First-principles data

r2SCAN+rVV10 gives the band of the bend of SiH bonded to three Si (the higher in wavenumber of 2 such; one mode per cell) at the reacting site after the step BH3(g) → BH2* + H* (at the two atoms of one dimer (bare Si and bare Si)) on clean Si(001)-2×1 (2.4 nm² cell) (remark: the product may have lower forms) a ν̃_harm of 620 cm⁻¹ and a harmonic freq. (deuterated, H → D) of 457 cm⁻¹.

rev-vdW-DF2 predicts that the band of the bend of CH bonded to two C and Hf (mixed with the C-C stretch of CH bonded to two C and Hf; the 4th highest in wavenumber of 6 such; 2 modes per cell) at the reacting site after the step O-H* + HfCp(NMe2)3 → O-Hf(C5H5)(NMe2)2* + HNMe2 on (101) surface of α-cristobalite SiO2 with 4.9 Q³ silanols/nm² (supercell cross-section 1.6 nm²) (remark: such values missed their lab check in r2SCAN+rVV10; the product may have lower forms) has a harmonic freq. (intensity-weighted avg.) of 1009 cm⁻¹.